First-principles data

InGa2Al3N6 in #156 by PBEsol -> lowest ω_opt(Γ) (< 0 if imaginary) 69.87 1/cm
Mn2FePtNi8 in #8 by PBEsol -> lowest ω_opt(Γ) (< 0 if imaginary) 108.3 1/cm